First-principles data

monoclinic CaGe2O5, Co substituting for Ge (Co(Ge)) (6-fold site), 1 of 8 replaced | HSE06 | computed occupied-unoccupied gap: 2.411 eV | total spin moment per cell: 1 Bohr magnetons | maximum atom-resolved spin moment: 0.765 Bohr magnetons
Al2SiO5 (space group Pnnm, #58), Ga substituting for Si (Ga(Si)), 1 of 4 replaced | DD-RSH-CAM | computed occupied-unoccupied gap: 6.136 eV | total spin moment per cell: 1 Bohr magnetons | maximum atom-resolved spin moment: 0.724 Bohr magnetons